First-principles data

formula; space group; theory; formation energy from the elements [eV per atom]
orthorhombic PtCoSi2; Pmc21; SevenNet-l3i5 (machine-learned potential); -0.61